Calculated properties

transition-state theory on r²SCAN+rVV10 predicts that bis(ethylcyclopentadienyl)ruthenium adsorbed on a full inhibitor layer of 2,2,6,6-tetramethyl-3,5-heptanedione (enol) (bound by Hthd + OH* → C11H19O2* + H2O; 1.4 per nm²) on amorphous SiO2 with 4.1 OH per nm² (1.45 nm² cell, gas at 10 Pa) (remark: not checked against measurements; one patch of a glass that a learned potential made; the reference layer relaxed to a lower form; the slab has a lower form; with estimated vibrations) has a log10 θ_mol,eq (fractional, non-reactive) at 250 °C of -7.0.

BEEF-vdW on rev-vdW-DF2 geometries gives an ordered monolayer of the thiol C11H24S (R-SH → RS* + ½ H2, R = undecyl) on bare Mo(110) (3.58 molecules per nm², 1 per cell) (remark: this kind of calculation missed its lab check; such changes were mostly too negative) a work function change upon coating of -1.38 eV.

DFT (r2SCAN) predicts that P on Si's site next to a vacancy of C in 3C-SiC [F-43m] (in its lowest form at each charge) (remark: not checked against measurements) has a lowest principal value of the force dipole tensor at defect charge q = +2, Fermi level at the top of the valence band (positive when it dilates the crystal) of -6.3 eV, a middle of the three eigenvalues of the elastic dipole P, charge state q = +2, Fermi level pinned at the VBM, P > 0 for expansion of -6.3 eV and a maximum eigenvalue of the elastic dipole tensor Pij for q = +2 and EF = E_VBM (positive = expansive) of 7.8 eV.

LAK on r²SCAN geometries predicts that a Ga atom (bonded to 5 O at 1.87 to 1.97 Å) in non-crystalline In-Ga oxide of metal composition In:Ga = 1:5 (no defects, quench #1) (remark: such values missed their lab check; a learned potential made the glass) has a nuclear quadrupole coupling constant C_Q of ⁷¹Ga of 10.5 MHz.

DFT (r2SCAN) predicts that interstitial molecular O2 in amorphous In-Ga-Zn-O with In:Ga:Zn of 3:1:1 (charge -2, as a peroxide ion, with O bonded to In at 2.19 Å, In at 2.33 Å, and O bonded to Ga at 2.00 Å, In at 2.28 Å) (remark: a learned potential made the glass) has a d(O–O) of 1.488 Å, a highest harmonic vibrational frequency of the defect atoms (host fixed) of 857 cm-1 and a mean q_Bader of that O of -0.72 e.

HSE06 + Boltzmann transport with a constant mean free path predicts that tetragonal Y2CdGe2 [P4/mbm] (r2SCAN-relaxed structure) (remark: the same calculation in r2SCAN missed its lab check) has a nH(295 K) from the magnitude of the mean Hall coefficient of 1.08 ×10²² cm⁻³ and a Hall mobility μH at 295 K per nanometer of mean free path of 1.85 cm²/(V s).

optB88-vdW//r²SCAN+rVV10 gives ethanol adsorbed on Co(0001) (clean surface) (slab cell with a surface area of 0.84 nm²) (remark: not checked against measurements) a molecular E_ads, negative for exothermic adsorption of -0.69 eV.

ωB97X-D3(BJ) gives the oxidative addition reaction Pt(CH3)2(CO)2 + SiH4 → PtH(SiH3)(CH3)2(CO)2 in the gas phase a Pt partial charge in the first reactant (Hirshfeld scheme) of 0.27 e, an internuclear distance of the reacting Si–H bond in the second reactant of 1.48 Å, a Si-H Mayer BO (reacting bond, reactant 2) of 0.96 and a Hirshfeld atomic charge q(Si) in the second reactant of 0.29 e.